When one impact of a neutral 25 eV Ar atom on initially bare TiN(100), after adding 8.4 O per nm² (incident along the normal, aimed at a point 0.1 Å from the highest Ti atom, on a line that passes 0.10 Å from Ti at the top and 1.90 Å from O 0.2 Å above the top, slab at 0 K, depths below the host's highest atom, negative above it) is calculated with r²SCAN molecular dynamics (remark: one trajectory, not a mean), the projectile kinetic energy at 1.2 fs is 25.02 eV, the projectile kinetic energy at 7.1 fs is 25.02 eV, the projectile kinetic energy at 13 fs is 25.02 eV, the projectile kinetic energy at 18.9 fs is 24.40 eV, the projectile kinetic energy at 24.9 fs is 17.21 eV and the projectile kinetic energy at 28.7 fs is 5.54 eV.
We ran r²SCAN molecular dynamics on one impact of a neutral 5 eV Cl atom on rearranged form of bare β-Si3N4(0001) (incident along the normal, on a line that passes 1.78 Å from N 0.8 Å below the top and 0.46 Å from Si 1.9 Å below the top, slab at 0 K, depths below the host's highest atom, negative above it) (remark: the total energy wasn't well conserved; one trajectory, not a mean) and found that its projectile kinetic energy at 80.2 fs is 2.38 eV, its projectile kinetic energy at 97.5 fs is 2.38 eV, its projectile kinetic energy at 115 fs is 2.09 eV, its projectile kinetic energy at 136.6 fs is 1.57 eV, its projectile kinetic energy at 189.9 fs is 0.49 eV and its projectile kinetic energy at 232 fs is 0.19 eV.
When one impact of a neutral 25 eV Xe atom on ML WSe2 (normal incidence (polar angle 0°), impact parameter 0.1 Å to the highest W atom and 1.84 Å and 1.87 Å to two top-layer Se atoms, slab temperature 0 K, depths below the host's topmost atom, negative above) is calculated with r²SCAN molecular dynamics (remark: one trajectory, not a mean), the projectile kinetic energy at 77.9 fs is 0.25 eV, the projectile kinetic energy at 119.1 fs is 0.81 eV, the projectile kinetic energy at 161.1 fs is 1.60 eV, the projectile kinetic energy at 196.7 fs is 3.29 eV, the projectile kinetic energy at 250.8 fs is 3.98 eV and the projectile kinetic energy at 276.9 fs is 3.98 eV.
When one impact of a neutral 25 eV He atom on clean (100)-oriented tungsten surface (projectile launched perpendicular to the surface, aimed to miss top-layer tungsten by 1.45 Å and tungsten 1.5 Å deep by 1.35 Å, 0 K substrate, depths taken from the highest host atom, negative above it) is calculated with r²SCAN molecular dynamics (remark: the total energy wasn't well conserved; one trajectory, not a mean), the projectile kinetic energy at 12.1 fs is 18.32 eV, the projectile kinetic energy at 14.4 fs is 16.40 eV, the projectile kinetic energy at 25.6 fs is 4.95 eV, the projectile kinetic energy at 56.6 fs is 8.91 eV, the projectile kinetic energy at 134.8 fs is 3.77 eV and the projectile kinetic energy at 258.9 fs is 2.18 eV.
We ran r²SCAN molecular dynamics on one impact of a neutral 50 eV Ar atom on rearranged form of amorphous SiO2 with F (incident along the normal, aimed at a point 0.1 Å from the middle of the widest gap between the top atoms, on a line that passes 1.84 Å from F 0.5 Å below the top and 1.56 Å from O 1.2 Å below the top, slab at 0 K, depths below the host's highest atom, negative above it) (remark: the total energy wasn't well conserved; one trajectory, not a mean; a learned potential made the glass) and found that its projectile kinetic energy at 539.3 fs is 0.08 eV.
When one impact of a neutral 25 eV Cl atom on clean (100) surface of silicon with buckled dimers in a p(2×2) arrangement (projectile launched perpendicular to the surface, aimed to miss top-layer silicon by 1.79 Å and silicon 1.4 Å deep by 0.84 Å, 0 K substrate, depths taken from the highest host atom, negative above it) is calculated with r²SCAN molecular dynamics (remark: one trajectory, not a mean), the projectile kinetic energy at 0.8 fs is 25.78 eV, the projectile kinetic energy at 6.1 fs is 26.28 eV, the projectile kinetic energy at 11.3 fs is 27.04 eV, the projectile kinetic energy at 16.5 fs is 27.57 eV, the projectile kinetic energy at 21.6 fs is 25.87 eV and the projectile kinetic energy at 27.2 fs is 21.52 eV.
We ran r²SCAN molecular dynamics on one impact of a neutral 5 eV F atom on monolayer hexagonal BN (h-BN), freestanding (normal incidence, on a line 0.71 Å from B and 0.73 Å from N, both at the top, slab at 0 K, depth measured down from the highest host atom, negative above it) (remark: one trajectory, not a mean) and found that its projectile kinetic energy at 115 fs is 0.17 eV, its projectile kinetic energy at 156.8 fs is 0.23 eV and its projectile kinetic energy at 198.7 fs is 0.23 eV.
We ran r²SCAN molecular dynamics on one impact of a neutral 15 eV Ar atom on Cl-covered GaN(0001), θ = 0.75 per top Ga atom (0° off-normal, 0 K slab, initial line of flight 1.42 Å from Cl (1.8 Å above z = 0) and 0.16 Å from Ga (0.1 Å below), depth z positive into the slab from the outermost host atom) (remark: one trajectory, not a mean) and found that its projectile kinetic energy at 46.4 fs is 4.80 eV, its projectile kinetic energy at 63.1 fs is 1.79 eV, its projectile kinetic energy at 127.7 fs is 1.71 eV, its projectile kinetic energy at 150.1 fs is 1.92 eV, its projectile kinetic energy at 169.8 fs is 2.06 eV and its projectile kinetic energy at 209.1 fs is 2.31 eV.
We ran r²SCAN molecular dynamics on one impact of a neutral 50 eV Ar atom on (100) face of MgO with no adsorbed species (normal incidence (polar angle 0°), impact parameter 0.1 Å to the highest atom (O), 0.09 Å to top O and 0.10 Å to Mg 2.1 Å below the top, slab temperature 0 K, depths below the host's topmost atom, negative above) (remark: one trajectory, not a mean) and found that its projectile kinetic energy at 0.8 fs is 50.03 eV, its projectile kinetic energy at 5 fs is 49.92 eV, its projectile kinetic energy at 9.2 fs is 48.73 eV, its projectile kinetic energy at 13.5 fs is 41.22 eV, its projectile kinetic energy at 18.6 fs is 22.73 eV and its projectile kinetic energy at 27.3 fs is 6.01 eV.
When one impact of a neutral 50 eV Kr atom on Cl-covered Si0.5Ge0.5(100)(2×1) (two Cl per dimer, one on each atom) (θi = 0°, b = 0.53 Å from Cl at +2.0 Å and 1.22 Å from Ge at 0 Å relative to the top, T_slab = 0 K, depth positive below the host's top atom and negative above) is calculated with r²SCAN molecular dynamics (remark: one trajectory, not a mean), the projectile kinetic energy at 0.8 fs is 50.02 eV, the projectile kinetic energy at 6.7 fs is 49.97 eV, the projectile kinetic energy at 12.6 fs is 49.24 eV, the projectile kinetic energy at 18.6 fs is 44.73 eV, the projectile kinetic energy at 25.3 fs is 28.16 eV and the projectile kinetic energy at 26.4 fs is 24.77 eV.
We ran r²SCAN molecular dynamics on one impact of a neutral 25 eV Ar atom on fluorinated monoclinic HfO2(-111), with 18.3 F per nm², after 4.6 exchanges per nm² of O for 2 F (incident along the normal, on a line that passes 0.85 Å from F 2.1 Å below the top and 1.61 Å from Hf 2.9 Å below the top, slab at 0 K, at the moment of the greatest force on the projectile) (remark: the total energy wasn't well conserved; one trajectory, not a mean) and found that its projectile kinetic energy is 14.21 eV.
When one impact of a neutral 50 eV Ar atom on clean (110)-oriented molybdenum surface (projectile launched perpendicular to the surface, aimed to miss one top-layer molybdenum atom by 1.56 Å and another by 1.68 Å, 0 K target, depths taken from the highest host atom, negative above it) is calculated with r²SCAN molecular dynamics (remark: one trajectory, not a mean), the projectile kinetic energy at 0.8 fs is 50.03 eV, the projectile kinetic energy at 5 fs is 49.97 eV, the projectile kinetic energy at 9.2 fs is 49.61 eV, the projectile kinetic energy at 13.4 fs is 48.45 eV, the projectile kinetic energy at 17.7 fs is 44.46 eV and the projectile kinetic energy at 22.4 fs is 33.28 eV.